Computed values

Crystal & Case & Functional & Remark & Result \\
\hline
amorphous InGaZnO_x (In/Ga/Zn molar ratio 3/1/1) & In atom (neighbours O at 2.06, 2.08, 2.29 and 2.35 Å; H at 1.75 Å; nearest metal Zn at 3.14 Å; 1.75 Å from the defect) at an O vacancy holding one H (charge -1; as H on metal; the missing O was bonded to 4 In; nearest metals In at 2.1 Å, In at 2.1 Å, In at 2.5 Å, In at 2.6 Å and In at 2.8 Å) & LAK on r2SCAN geometries & such values missed their lab check, which had only other elements; a learned potential made the glass; it may ionize in a larger cell; metals trap two of the electrons, and in HSE06 such forms are almost never as stable as charge +1; the sign means little, as η is near 1 & quadrupole coupling C_Q of ¹¹⁵In 274 MHz; field-gradient asymmetry η 0.94 \\
amorphous InGaZnO_x (In/Ga/Zn molar ratio 3/2/1) & In atom (bonded to 6 O at 2.12 to 2.64 Å), defect-free, quenched sample 8 & r2SCAN with semicore states & such values missed their lab check, which had only other elements; a learned potential made the glass & quadrupole coupling C_Q of ¹¹⁵In 222 MHz \\
amorphous InGaZnO4 & In atom (bonded to 5 O; to 6 O without the defect; 2.17 Å from the defect) at an O vacancy with one H 3.5 Å away (charge -1; as H on metal; the missing O was bonded to 3 In and 1 Ga; the metals nearest to the vacant site are In at 1.6 Å, In at 1.8 Å, In at 2.2 Å, Zn at 3.5 Å and Ga at 3.6 Å) & HSE06 on r2SCAN geometries & such values missed their lab check, which had only other elements; a learned potential made the glass; metals trap two of the electrons, and in HSE06 such forms are almost never as stable as charge +1 & quadrupole coupling C_Q of ¹¹⁵In -166 MHz \\
amorphous In-Ga oxide (In:Ga = 1:1) & In atom (bonded to 5 O and 1 H; to 6 O without the defect; 2.28 Å from the defect) at an O vacancy holding one H (charge +1; as H on metal; the missing O was bonded to 2 In and 1 Ga; nearest metals Ga at 1.7 Å, In at 2.2 Å, In at 2.3 Å, In at 3.6 Å and In at 3.7 Å) & r²SCAN & such values missed their lab check, which had only other elements; a learned potential made the glass & quadrupole coupling C_Q of ¹¹⁵In -276 MHz; field-gradient asymmetry η 0.72 \\
amorphous In-Ga-O with In:Ga = 3:1 & In atom (bonded to 6 O at 2.05 to 2.31 Å), defect-free, quenched sample 7 & r2SCAN with semicore states & such values missed their lab check, which had only other elements; a learned potential made the glass & quadrupole coupling C_Q of ¹¹⁵In 272 MHz \\
amorphous In-Zn-O with In:Zn = 5:1 & In atom (bonded to 5 O at 2.11 to 2.20 Å), defect-free, quenched sample 3 & r2SCAN with semicore states & such values missed their lab check, which had only other elements; a learned potential made the glass & quadrupole coupling C_Q of ¹¹⁵In 152 MHz \\
amorphous InGaZnO_x (In/Ga/Zn molar ratio 1/2/1) & In atom (bonded to 6 O; 3.53 Å from the defect) at interstitial H (charge -1; as a hydroxyl; nearest metals Ga at 2.4 Å, Ga at 2.5 Å, In at 3.1 Å, Ga at 3.3 Å and Ga at 3.3 Å) & HSE06 on r2SCAN geometries & such values missed their lab check, which had only other elements; a learned potential made the glass; metals trap two of the electrons, and in HSE06 such forms are almost never as stable as charge +1; includes a lasting rearrangement of the glass & quadrupole coupling C_Q of ¹¹⁵In -214 MHz \\
amorphous InGaZnO_x (In/Ga/Zn molar ratio 5/1/6) & In atom (bonded to 5 O; 3.82 Å from the defect) at an O vacancy with one H 3.7 Å away (charge -1; as H on metal; the missing O was bonded to 2 In and 2 Zn; the metals nearest to the vacant site are Zn at 1.8 Å, In at 2.0 Å, Zn at 2.3 Å, In at 2.7 Å and In at 3.4 Å) & r²SCAN & such values missed their lab check, which had only other elements; a learned potential made the glass; it may ionize in a larger cell; metals trap two of the electrons, and in HSE06 such forms are almost never as stable as charge +1 & quadrupole coupling C_Q of ¹¹⁵In 208 MHz; field-gradient asymmetry η 0.46 \\